{"compound": "am-Al2O3 with a surface OH concentration of 7.2 per nm²", "system": "C atom (bonded to 2 H, C and Al; C-C 1.54 Å, C-Al 2.02 Å) of intact adsorbed AlEt3, coverage 0.90 per nm²", "method": "r2SCAN+rVV10", "remark": "one small patch, and a learned potential made the glass; the surface is metastable, as it has a lower form", "d(C–H) [Å]": 1.10, "perpendicular height above the outermost heavy atom of the adsorbate-free substrate [Å]": 0.4}
{"compound": "SiMeCl3 adsorbed on β-Si3N4(0001) with 6.0 NH2 and 6.0 NH per nm²", "system": "coverage 0.67 per nm², intact", "method": "rev-vdW-DF2//r2SCAN+rVV10", "remark": "not checked against measurements", "ΔE_ads (negative means binding) [eV]": -0.39}
{"compound": "La,Ti-codoped polar orthorhombic (Pca2_1) Hf0.5Zr0.5O2 with La on 6.25% and Ti on 3.12% of the cation sites and compensating vacancies on 1.56% of the O sites", "system": "stress-free, one quasi-random Zr15Hf14La2TiO63 cell, uniform polarization reversal with oxygen crossing the cation planes, through Pbcm", "method": "PBEsol", "remark": "the same calculation in r2SCAN+rVV10 missed its lab check; real films switch at far lower fields", "theoretical intrinsic coercivity from the steepest slope of the polarization-reversal path, forward [MV/cm]": 15.2, "ideal coercive field from the steepest point of the switching energy profile, backward [MV/cm]": 15.0}
{"compound": "conversion of the SiCl3OC(CH3)(CHC(CH3)(O)) adsorbate to acetylacetonate and SiCl3 adspecies at the Ru/Si-terminated (110) surface of the CsCl-type phase of RuSi", "system": "acac: acetylacetonate", "method": "harmonic transition-state theory on r2SCAN+rVV10//rev-vdW-DF2", "remark": "the same calculation in rev-vdW-DF2 missed its lab check on barriers; DFT didn't follow the whole path", "300 °C reverse rate constant per site at unit coverages, log10(k/s⁻¹)": -0.6, "log10 of the reaction probability per incident gas molecule at 300 °C": -2.6}
{"compound": "a-InGaZnO4 (cooling rate 270 K/ps)", "system": "O atom (bonded to 3 In and 1 Zn; 3.98 Å from the defect) at interstitial H (charge +1; as a hydroxyl; nearest metals Zn at 2.5 Å, Ga at 2.6 Å, In at 2.6 Å, Zn at 2.9 Å and In at 3.1 Å)", "method": "r2SCAN", "remark": "such values missed their lab check; a learned potential made the glass", "¹⁷O C_Q [MHz]": 2.60, "quadrupolar asymmetry": 0.28}
{"compound": "the gas-phase dissociative electron attachment e⁻ + SbFBr → SbBr⁻ + F", "method": "B2GP-PLYP-D3(BJ)//ωB97X-D3(BJ)", "remark": "not checked against measurements", "0 K thermochemical threshold energy [eV]": 2.75}
{"compound": "dissociation of adsorbed CH3C(CH)CH2 into CH3C(CH)CH* and H* on Si-terminated Mo3Si(110)", "method": "r2SCAN+rVV10//rev-vdW-DF2", "remark": "the same calculation in rev-vdW-DF2 missed its lab check", "energy barrier for the surface reaction from the adsorbed initial state [eV]": 0.63}
{"compound": "a-InZnO (In:Zn = 1:3)", "system": "O atom (bonded to 2 In and 2 Zn; 3.69 Å from the defect) at interstitial H (charge -1; as a hydroxyl; nearest metals Zn at 2.6 Å, In at 2.7 Å, In at 2.8 Å, Zn at 2.9 Å and Zn at 2.9 Å)", "method": "r2SCAN", "remark": "such values missed their lab check; a learned potential made the glass; it may ionize in a larger cell; metals trap two of the electrons, and in HSE06 such forms are almost never as stable as charge +1", "¹⁷O C_Q [MHz]": -2.42, "quadrupolar asymmetry": 0.36}
{"compound": "gas-phase dissociative ionization e⁻ + BF3(OMe2) → BF2(OMe2)⁺ + F + 2 e⁻", "method": "PBE0-D3(BJ)//ωB97X-D3(BJ)", "remark": "not checked against measurements", "0 K thermochemical threshold energy [eV]": 12.23}
{"compound": "gaseous WClBr2", "system": "name: dibromochlorotungsten", "method": "ωB97M-V//ωB97X-D3(BJ)", "W 5d weight in the hole orbital created by vertical ionization [%]": 73, "Cl 3p weight in the hole orbital created by vertical ionization [%]": 16, "Br 4p weight in the hole orbital created by vertical ionization [%]": 9, "root-mean-square orbital radius r_rms of the electron removed by vertical ionization [Å]": 1.6}
{"compound": "gas-phase reaction Al(CH3)3 + Si(OCH3)(OSiH3)3 → Al(OSi(OSiH3)3)(CH3)2 + C2H6", "system": "second reactant: a molecular model of a methoxy group; surface modeled: silica", "method": "PW6B95-D3(BJ)//ωB97X-D3(BJ)", "remark": "not checked against measurements", "298 K activation enthalpy for the singlet channel measured from the separated-reactant asymptote [kJ/mol]": 149.4}
{"compound": "gas-phase conversion of MoOCl4 to MoOCl3I via protonolysis by HI with release of HCl", "method": "transition-state theory with Eckart tunneling on PW6B95-D3(BJ)//ωB97X-D3(BJ)", "remark": "the same calculation in ωB97M-V missed its lab check on rates", "log₁₀ of the second-order rate constant (cm³ molecule⁻¹ s⁻¹) in the infinite-pressure limit at 100 °C": -19.8, "log₁₀ of the second-order rate constant (cm³ molecule⁻¹ s⁻¹) in the infinite-pressure limit at 200 °C": -18.4, "log₁₀ of the second-order rate constant (cm³ molecule⁻¹ s⁻¹) in the infinite-pressure limit at 300 °C": -17.4, "log₁₀ of the second-order rate constant (cm³ molecule⁻¹ s⁻¹) in the infinite-pressure limit at 400 °C": -16.7}
{"compound": "Ta2C", "space_group": "No. 164", "method": "r2SCAN", "bulk modulus B (uniform strain, no internal relaxation) [GPa]": 289}
{"compound": "a-InGaO (In:Ga = 1:2)", "system": "O atom (bonded to 1 In and 2 Ga; 2.70 Å from the defect) at an O vacancy (charge 0; the missing O was bonded to 4 Ga; nearest metals Ga at 1.8 Å, Ga at 2.1 Å, Ga at 2.3 Å, Ga at 2.3 Å and Ga at 3.2 Å)", "method": "LAK on r2SCAN geometries", "remark": "such values missed their lab check; a learned potential made the glass", "¹⁷O C_Q [MHz]": 4.82}
{"compound": "cleavage of Al(C2H5)(CH3O) adsorbed on Al3Ta(110) into Al(CH3O) and C2H5 surface species", "method": "non-spin-polarized r2SCAN+rVV10//rev-vdW-DF2 in VASP", "remark": "the same calculation in rev-vdW-DF2 missed its lab check; these minima needn't be the lowest", "E_TS − E_min, with min the local minimum just before the transition state [eV]": 1.040, "reverse activation barrier from the local minimum immediately after the transition state [eV]": 0.118}
{"compound": "decomposition of chemisorbed or physisorbed RhF5 to surface-bound RhF4 and F on Al/Rh-terminated RhAl(110)", "method": "RPBE//rev-vdW-DF2", "remark": "this method puts whole depositions too far uphill", "reaction energy E_rxn, non-interacting separate adsorbates [eV]": -1.50}
{"compound": "gas-phase reaction IrO2(OH)2⁻ → IrO(OH)2 + O⁻", "method": "ωB97M-V//ωB97X-D3(BJ)", "remark": "not checked against measurements; unsure, as CCSD(T) disagrees", "energy of dissociation at 0 K [eV]": 4.46}
{"compound": "rutile TiO2 with 2 Sc for Ti and 1 O vacancy in 8 formula units", "system": "lowest arrangement found, (101) film clamped to the lattice of SnO2, space group P1, the ideal rutile cell's axes, single domain at 0 K and fixed strain", "method": "r2SCAN+rVV10 with PBEsol's Born charges and ε∞", "remark": "this method missed its lab check; r2SCAN+rVV10 missed a lab check of how strain shifts anatase's soft mode; undoped rutile TiO2 comes out much too soft", "electric-field-induced polarisation at 1 MV/cm along the softer of the two film-normal directions [μC/cm2]": 3.39, "dielectric energy storage density under 1 MV/cm perpendicular to the film for the softer field sign [J/cm³]": 1.69}
{"compound": "Rh", "space_group": "No. 225", "system": "in uniaxial strain normal to (111), lateral lattice held", "method": "r2SCAN", "remark": "run without spin, though a magnetic state lies lower at the highest stress", "bond length d of the most stretched Rh–Rh pair at a tensile strain of 0% [Å]": 2.687, "bond length d of the most stretched Rh–Rh pair at a tensile strain of 1.2% [Å]": 2.709, "bond length d of the most stretched Rh–Rh pair at a tensile strain of 3% [Å]": 2.741, "bond length d of the most stretched Rh–Rh pair at a tensile strain of 6% [Å]": 2.796, "bond length d of the most stretched Rh–Rh pair at a tensile strain of 9% [Å]": 2.851}
{"compound": "CH3NC(CH3)(O)O* → CH3C(O)O* + CH3N* on Cu(111)", "method": "harmonic transition-state theory on optB88-vdW//rev-vdW-DF2", "remark": "the same calculation in rev-vdW-DF2 missed its lab check on barriers", "log₁₀ of the forward rate constant k_f (s⁻¹) at 200 °C": 9.4, "log₁₀ of the forward rate constant k_f (s⁻¹) at 300 °C": 10.1, "log₁₀ of the forward rate constant k_f (s⁻¹) at 400 °C": 10.6, "300 °C reverse rate constant per site at unit coverages, log10(k/s⁻¹)": -3.1}
{"compound": "the third transition state in the aqueous cleavage of the Ge-Ge bond of Ge(GeH3)(OH)2-GeH3 (a cluster model of germanium) by H3PO4", "system": "3 further explicit waters, etchant at 1 mol/L, associative path; at this point: 2 H transfers", "method": "B3LYP-D4/C-PCM", "Ge–Ge distance to the leaving group [Å]": 4.150, "imaginary frequency magnitude [cm-1]": 642}
{"compound": "gas-phase dissociation BH(NEt2) → BH + NEt2", "method": "PBE0-D3(BJ)//ωB97X-D3(BJ)", "remark": "not checked against measurements", "BDE at 0 K [eV]": 4.84}
{"compound": "short-circuited Ni(111)/wurtzite GaN(0001)/Ni(111) capacitor", "system": "8 cation planes thick, fcc Ni strained to fit the film, abrupt single-domain model", "method": "r2SCAN+rVV10", "remark": "not checked against measurements", "ratio of the out-of-plane polarization in the middle of the film to that of the bulk [%]": 101}
{"compound": "clean RuAl(110) surface", "system": "surface Ru atom (bonded to 6 Al and 4 Ru, and to C and Al of the adsorbate; 0.2 Å above the adsorbate-free surface's top heavy atom) beside intact adsorbed AlMe2Cl, coverage 1.00 per nm²", "method": "r2SCAN ΔSCF on r2SCAN+rVV10 geometries", "remark": "its lab check passed, but had no case like this; its calibration, in a metal, may not carry over; at best metastable, as a reacted form is lower", "Ru 3d5/2 core-level binding energy (CLBE, Fermi-level reference, aligned to one measured peak) [eV]": 278.92}
{"compound": "bare W(110)", "system": "MoCl5 adsorbed on a full inhibitor layer of C6H6 (bound by C6H6 → C6H5* + ½ H2; 2.7 per nm²), 1.48 nm² cell", "method": "transition-state theory on rev-vdW-DF2//r2SCAN+rVV10", "remark": "not checked against measurements; each molecule is taken to wait as the bound ion; it binds more strongly between the inhibitors; the adsorbed precursor is ionized, so this holds only at about one per cell; with estimated vibrations", "Arrhenius desorption activation energy of the intact molecule at 400 °C [eV]": 1.30, "lg(k_des/s⁻¹), molecular desorption, T = 250 °C": 4.3, "lg(k_des/s⁻¹), molecular desorption, T = 400 °C": 7.1, "lg(k_des/s⁻¹), molecular desorption, T = 550 °C": 8.9}
{"compound": "Ru (0001), bare", "system": "reaction HfCp(NMe2)3 → C11H22HfN3* + H* (by C-H scission; HfCp(NMe2)3 = (cyclopentadienyl)tris(dimethylamido)hafnium) at a full inhibitor layer of 1-hexyne (bound by BuCCH → C6H9* + ½ H2; 6.3 per nm²), less one molecule per cell,, 1.57 nm² cell, gas at 10 Pa", "method": "transition-state theory on optB88-vdW//r2SCAN+rVV10", "remark": "not checked against measurements; from a constrained structure, not a true saddle; the final products' energy is unknown; with estimated vibrations", "log10(r_net / s⁻¹) per site at 150 °C, competing reactions neglected": -60.3, "log10(r_net / s⁻¹) per site at 250 °C, competing reactions neglected": -50.1, "log10(r_net / s⁻¹) per site at 350 °C, competing reactions neglected": -43.1}
{"compound": "C", "space_group": "No. 227", "system": "in shear on (001) along [100], other stresses relaxed", "method": "r2SCAN", "remark": "past the first instability in r2SCAN", "elastic strain energy per atom at a shear strain of 31.5% [meV/atom]": 869.3, "elastic strain energy per atom at a shear strain of 35% [meV/atom]": 1025.6, "elastic strain energy per atom at a shear strain of 38.5% [meV/atom]": 1180.4, "elastic strain energy per atom at a shear strain of 42% [meV/atom]": 1312.9}
{"compound": "an O vacancy near the interface of amorphous HfO2 on amorphous InGaZnO4", "system": "1.5 Å into the amorphous HfO2 from interface 2, total charge +1, reaction: H in the O vacancy → the vacancy + H on a nearby anion", "method": "r2SCAN", "remark": "one path at one site in one model; only H's modes are counted; not checked against measurements", "ΔZPE of the forward barrier for H [eV]": -0.078, "ZPE correction to the forward barrier (D) [eV]": -0.056, "ZPE correction to the reverse activation energy (H) [eV]": -0.183, "zero-point energy correction to the reverse barrier for deuterium [eV]": -0.130, "ΔZPE of reaction for H [eV]": 0.105, "reaction ZPE change, products minus reactants, with D [eV]": 0.074}
{"compound": "silanol-terminated SiO2 (α-cristobalite, (101) face) with 4.9 single ≡Si–OH sites per nm²", "system": "C atom (in C10H18HfNO; bonded to H, O and 2 C) of the adsorbed product of the step O-Hf(C5H5)(NMe2)2* + iPrOH → O-Hf(C5H5)(NMe2)(OiPr)* + HNMe2 (earlier: HfCp(NMe2)3 binds at O-H and loses NMe2 as HNMe2), coverage 0.61 per nm²", "method": "HSE06 ΔSCF on r2SCAN+rVV10 geometries", "remark": "its lab check passed, but had no case like this; the product may have lower forms", "carbon 1s ionisation energy referred to the adsorbate-free surface's vacuum level after calibration against a single measured line [eV]": 291.94}
{"compound": "the gas-phase dissociation RhH2F → RhH2 + F", "method": "ωB97M-V//ωB97X-D3(BJ)", "remark": "not checked against measurements; a species has a lower, rearranged form", "BDE at 0 K [eV]": 3.64}
{"compound": "two-atom system of uncharged Sb and Bi in free space", "system": "lowest electronic state found, head-on collision, by centre-of-mass energy", "method": "scalar-relativistic ωB97M-V", "remark": "not checked against measurements", "classical turning point at 300 eV [Å]": 1.051, "classical turning point at 1000 eV [Å]": 0.787, "classical turning point at 3000 eV [Å]": 0.577}
{"compound": "gas-phase reaction P(NEtMe)3 + H2O → P(NEtMe)2(OH) + HNEtMe", "method": "PBE0-D3(BJ)", "remark": "not checked against measurements; the barrier from the reactants' complex may be much higher", "H_TS − ΣH(separated reactants) at 298 K, one step [kJ/mol]": 123.9, "ΔS_act at 298 K, 1 bar (one step, reactants at infinite separation) [J/(mol K)]": -177}